Simulation summary

- Ru(CH₂CHCHCH₂)(CO)₂ + CH₃OH → RuH(CH₂CHCHCH₂)(CH₃O)(CO)₂ (gas phase, oxidative addition): transition-state theory with Eckart tunneling on ωB97M-V//ωB97X-D3(BJ) (remark: this method missed its lab check on rates; part of the path wasn't followed, so the barrier may be higher; may be far slower at low pressure) log10(k∞/k_coll) at 100 °C -17.4, log10(k∞/k_coll) at 200 °C -15.0, log10(k∞/k_coll) at 300 °C -13.4, log10(k∞/k_coll) at 400 °C -12.2
- gas-phase reaction of Sb(N(CH₃)₂)3 with N₂H₄ to form Sb(N(CH₃)₂)2(NH₂NH) and HN(CH₃)₂: transition-state theory with Eckart tunneling on ωB97M-V//ωB97X-D3(BJ) (remark: this method missed its lab check on rates; part of the path wasn't followed, so the barrier may be higher) log10(k∞/k_coll) at 100 °C -14.7, log10(k∞/k_coll) at 200 °C -12.8, log10(k∞/k_coll) at 300 °C -11.6, log10(k∞/k_coll) at 400 °C -10.6
- the gas-phase reaction Hf(CH3O)3Cp + SiH3NHSiH3 → Hf(N(SiH3)2)(CH3O)2Cp + CH3OH, second reactant: a molecular model of an imide bridge; surface modeled: silicon nitride: transition-state theory with Eckart tunneling on ωB97M-V//ωB97X-D3(BJ) (remark: not checked against measurements) log10(k∞/k_coll) at 100 °C -10.7, log10(k∞/k_coll) at 200 °C -9.9, log10(k∞/k_coll) at 300 °C -9.3, log10(k∞/k_coll) at 400 °C -8.9
- gas-phase protolysis MoH2(EtCp)2 + CH3OH → MoH(CH3O)(EtCp)2 + H2: transition-state theory with Eckart tunneling on ωB97M-V//ωB97X-D3(BJ) (remark: this method missed its lab check on rates) log10(k∞/k_coll) at 100 °C -36.8, log10(k∞/k_coll) at 200 °C -30.3, log10(k∞/k_coll) at 300 °C -25.9, log10(k∞/k_coll) at 400 °C -22.9
- reaction of SiH₂Cl₂ with CH₃SH to form SiHCl₂SCH₃ and H₂ in the gas phase: transition-state theory with Eckart tunneling on ωB97M-V//ωB97X-D3(BJ) (remark: this method missed its lab check on rates) log10(k∞/k_coll) at 100 °C -29.4, log10(k∞/k_coll) at 200 °C -24.4, log10(k∞/k_coll) at 300 °C -21.1, log10(k∞/k_coll) at 400 °C -18.7
- reaction of Rh(CH₂CHCH₂)(CO)₂ with CH₃CH₂OH to form Rh(CH₃CH₂O)(CO)₂ and CH₃CHCH₂ in the gas phase: transition-state theory with Eckart tunneling on ωB97M-V//ωB97X-D3(BJ) (remark: this method missed its lab check on rates) log10(k∞/k_coll) at 100 °C -14.4, log10(k∞/k_coll) at 200 °C -12.6, log10(k∞/k_coll) at 300 °C -11.5, log10(k∞/k_coll) at 400 °C -10.6
- reaction of GeH₃OH with H₂O to form GeH₂(OH)₂ and H₂ in the gas phase: transition-state theory with Eckart tunneling on ωB97M-V//ωB97X-D3(BJ) (remark: this method missed its lab check on rates) log10(k∞/k_coll) at 100 °C -26.3, log10(k∞/k_coll) at 200 °C -21.8, log10(k∞/k_coll) at 300 °C -18.7, log10(k∞/k_coll) at 400 °C -16.6
- the gas-phase protolysis Hf(NH2)I3 + NH3 → Hf(NH2)2I2 + HI: transition-state theory with Eckart tunneling on ωB97M-V//ωB97X-D3(BJ) (remark: this method missed its lab check on rates) log10(k∞/k_coll) at 100 °C -14.2, log10(k∞/k_coll) at 200 °C -12.3, log10(k∞/k_coll) at 300 °C -11.0, log10(k∞/k_coll) at 400 °C -10.0
- gas-phase protolysis Ti(CH3)2Cp2 + CH3OH → Ti(CH3O)(CH3)2Cp + CpH: transition-state theory with Eckart tunneling on ωB97M-V//ωB97X-D3(BJ) (remark: this method missed its lab check on rates; part of the path wasn't followed, so the barrier may be higher) log10(k∞/k_coll) at 100 °C -16.2, log10(k∞/k_coll) at 200 °C -13.9, log10(k∞/k_coll) at 300 °C -12.4, log10(k∞/k_coll) at 400 °C -11.3
- gas-phase abstraction Cu(hfac)(cod) + H → Cu(cyclo[CH2CH2CHCHCH2CHCHCH])(hfac) + H2, cod: 1,5-cyclooctadiene, hfac: hexafluoroacetylacetonate: transition-state theory with Eckart tunneling on ωB97M-V//ωB97X-D3(BJ) (remark: not checked against measurements) log10(k∞/k_coll) at 100 °C -4.8, log10(k∞/k_coll) at 200 °C -4.3, log10(k∞/k_coll) at 300 °C -3.9, log10(k∞/k_coll) at 400 °C -3.7
- the gas-phase protolysis WBr3I2 + HI → WBr2I3 + HBr: transition-state theory with Eckart tunneling on ωB97M-V//ωB97X-D3(BJ) (remark: this method missed its lab check on rates; strong spin-orbit coupling is left out) log10(k∞/k_coll) at 100 °C -8.4, log10(k∞/k_coll) at 200 °C -7.6, log10(k∞/k_coll) at 300 °C -7.0, log10(k∞/k_coll) at 400 °C -6.6
- the gas-phase insertion SiHCl3 + SiHCl → SiH2ClSiCl3: transition-state theory with Eckart tunneling on ωB97M-V//ωB97X-D3(BJ) (remark: this method missed its lab check on rates; may be far slower at low pressure) log10(k∞/k_coll) at 100 °C -7.6, log10(k∞/k_coll) at 200 °C -7.1, log10(k∞/k_coll) at 300 °C -6.7, log10(k∞/k_coll) at 400 °C -6.5
- gas-phase exchange SiH(N(CH₃)₂)3 + BH₃ = SiH₂(N(CH₃)₂)2 + BH₂N(CH₃)₂: transition-state theory with Eckart tunneling on ωB97M-V//ωB97X-D3(BJ) (remark: not checked against measurements; overstated, as the saddle lies below the reactants) log10(k∞/k_coll) at 100 °C -0.4, log10(k∞/k_coll) at 200 °C -1.2, log10(k∞/k_coll) at 300 °C -1.8, log10(k∞/k_coll) at 400 °C -2.3
- gas-phase protolysis MnCp2 + CH3OH → Mn(CH3O)Cp + CpH: transition-state theory with Eckart tunneling on ωB97M-V//ωB97X-D3(BJ) (remark: this method missed its lab check on rates; a ground state's spin is unsure) log10(k∞/k_coll) at 100 °C -9.2, log10(k∞/k_coll) at 200 °C -8.2, log10(k∞/k_coll) at 300 °C -7.6, log10(k∞/k_coll) at 400 °C -7.1
- gas-phase protolysis Ir(acac)3 + CH3OH → Ir(CH3O)(acac)2 + Hacac, Hacac: acetylacetone (enol), acac: acetylacetonate: transition-state theory with Eckart tunneling on ωB97M-V//ωB97X-D3(BJ) (remark: this method missed its lab check on rates; in ωB97M-V at 300 °C it's limited by the products' separation, so only an upper bound) log10(k∞/k_coll) at 100 °C -21.8, log10(k∞/k_coll) at 200 °C -16.7, log10(k∞/k_coll) at 300 °C -13.3, log10(k∞/k_coll) at 400 °C -11.4
- RhCl(PF₃) + HF → RhHClF(PF₃) (gas phase, oxidative addition): transition-state theory with Eckart tunneling on ωB97M-V//ωB97X-D3(BJ) (remark: this method missed its lab check on rates; needs a change of spin, so may be far slower; another path, which needs no crossing of spins, may set the rate; may be far slower at low pressure) log10 per-collision reaction probability (singlet PES, HPL, 100 °C) -9.1, log10 per-collision reaction probability (singlet PES, HPL, 200 °C) -8.1, log10 per-collision reaction probability (singlet PES, HPL, 300 °C) -7.4, log10 per-collision reaction probability (singlet PES, HPL, 400 °C) -6.9
- insertion VOCl₃(g) + SiCl₂(g) → VO(SiCl₃)Cl₂(g): transition-state theory with Eckart tunneling on ωB97M-V//ωB97X-D3(BJ) (remark: this method missed its lab check on rates; part of the path wasn't followed, so the barrier may be higher; overstated, as the saddle lies below the reactants; may be far slower at low pressure) log10(k∞/k_coll) at 100 °C -5.5, log10(k∞/k_coll) at 200 °C -5.4, log10(k∞/k_coll) at 300 °C -5.4, log10(k∞/k_coll) at 400 °C -5.4
- the gas-phase abstraction ZrF4 + SiCl3 → ZrF3 + SiCl3F: transition-state theory with Eckart tunneling on ωB97M-V//ωB97X-D3(BJ) (remark: not checked against measurements) log10(k∞/k_coll) at 100 °C -7.5, log10(k∞/k_coll) at 200 °C -7.0, log10(k∞/k_coll) at 300 °C -6.7, log10(k∞/k_coll) at 400 °C -6.4
- IrCl(CO)₃ + SiH₂Cl₂ → IrH(SiHCl₂)Cl(CO)₃ (gas phase, oxidative addition): transition-state theory with Eckart tunneling on ωB97M-V//ωB97X-D3(BJ) (remark: this method missed its lab check on rates; may be far slower at low pressure) log10(k∞/k_coll) at 100 °C -8.1, log10(k∞/k_coll) at 200 °C -7.6, log10(k∞/k_coll) at 300 °C -7.3, log10(k∞/k_coll) at 400 °C -7.1
- the gas-phase protolysis HfCl4 + HBr → HfBrCl3 + HCl: transition-state theory with Eckart tunneling on ωB97M-V//ωB97X-D3(BJ) (remark: this method missed its lab check on rates) log10(k∞/k_coll) at 100 °C -7.4, log10(k∞/k_coll) at 200 °C -6.6, log10(k∞/k_coll) at 300 °C -6.0, log10(k∞/k_coll) at 400 °C -5.5
- gas-phase protolysis TaH3Cp2 + CH3C(O)OH → TaH3(CH3C(O)O)Cp + CpH: transition-state theory with Eckart tunneling on ωB97M-V//ωB97X-D3(BJ) (remark: this method missed its lab check on rates; part of the path wasn't followed, so the barrier may be higher) log10(k∞/k_coll) at 100 °C -26.2, log10(k∞/k_coll) at 200 °C -21.9, log10(k∞/k_coll) at 300 °C -19.0, log10(k∞/k_coll) at 400 °C -16.9
- gas-phase protolysis Ru(CH2CHCH2)2(cod) + CH3OH → Ru(CH2CHCH2)(CH3O)(cod) + CH3CHCH2, cod: 1,5-cyclooctadiene: transition-state theory with Eckart tunneling on ωB97M-V//ωB97X-D3(BJ) (remark: this method missed its lab check on rates) log10(k∞/k_coll) at 100 °C -17.4, log10(k∞/k_coll) at 200 °C -14.9, log10(k∞/k_coll) at 300 °C -13.2, log10(k∞/k_coll) at 400 °C -12.0
- reaction of Ta(CH₃)₃Cl₂ with HBr to form Ta(CH₃)₂BrCl₂ and CH₄ in the gas phase: transition-state theory with Eckart tunneling on ωB97M-V//ωB97X-D3(BJ) (remark: this method missed its lab check on rates) log10(k∞/k_coll) at 100 °C -8.9, log10(k∞/k_coll) at 200 °C -7.9, log10(k∞/k_coll) at 300 °C -7.2, log10(k∞/k_coll) at 400 °C -6.7
- reaction of SiBr₃F with HF to form SiBr₂F₂ and HBr in the gas phase: transition-state theory with Eckart tunneling on ωB97M-V//ωB97X-D3(BJ) (remark: this method missed its lab check on rates) log10(k∞/k_coll) at 100 °C -19.2, log10(k∞/k_coll) at 200 °C -16.0, log10(k∞/k_coll) at 300 °C -13.9, log10(k∞/k_coll) at 400 °C -12.5